DFT results

crystal	space group	case	functional	result
Sr₂IrAuAl₄	Amm2	193Ir Mössbauer spectroscopy	DFT (r2SCAN)	Ir isomer shift δ (vs. Ir metal) 1.00 mm/s
Cs₂PaSI₅	I4mm	-	r2SCAN+rVV10	ΔEf -1.50 eV/atom
12H-Na₂Ba₆Ru₂V₂O₁₇	-	-	DFT (r2SCAN)	θCW -277 K
RbY(SeO₃)Cl₂	P1̄	-	DFT (r2SCAN)	elastic stiffness constant C11 95.3 GPa; elastic stiffness constant C12 23.4 GPa; elastic stiffness constant C13 10.3 GPa; elastic stiffness constant C22 99.0 GPa; elastic stiffness constant C23 7.4 GPa; elastic stiffness constant C33 29.5 GPa
La2Pd4AsP3	P-4m2	-	DFT (r2SCAN)	shear modulus 47.2 GPa; modulus of elasticity in tension 126 GPa; Poisson's ratio ν 0.34; ρ_calc 7.85 g/cm^3; bulk modulus of elasticity 128 GPa; universal anisotropy index A^U 0.21
Nb₃AuZn	P2₁3	-	DFT (r2SCAN)	imaginary part of the dielectric constant due to interband transitions at 3 eV 19; imaginary part of the dielectric constant due to interband transitions at 5 eV 7.9
RbTl2HgBr5	I4/mcm	-	r2SCAN+rVV10	ΔEf -1.06 eV/atom
SrMg₁₀Zn₂	Fmmm	-	DFT (r2SCAN)	average volume per atom 22.8 A^3/atom